The (10-11) facet of Tb2Ni3Ir (No. 166) was studied in RPBE, where its ΔE_N (RPBE) equals -0.66 eV. The (001) facet of LaZrGe (No. 139) was studied in RPBE, where its ΔE_N (RPBE) equals -0.55 eV. Within RPBE, the (001) surface of Ca2SmNi2 (C2/m) is found to have a ΔE_N (RPBE) of -0.97 eV. Within RPBE, the (111) facet of LaNiC2 (No. 38) is found to have a ΔE_N (RPBE) of -1.09 eV. The (11-21) facet of h-ZrRuP was studied in RPBE, where its ΔE_N (RPBE) equals -1.27 eV. The (001) surface of Ni3OsIr2Pt2 (P4/nmm) was studied in RPBE, where its ΔE_N (RPBE) equals -0.30 eV, its ΔE_O (RPBE) equals 0.33 eV and its difference in energy of adsorption (N minus O) at the GGA-RPBE level equals -0.63 eV. Within RPBE, the (103) facet of LaTh2GaAs2 (No. 44) is found to have a ΔE_N (RPBE) of -1.23 eV. The (001) facet of ThTcRuP2 (No. 119) was studied in RPBE, where its ΔE_N (RPBE) equals -0.96 eV.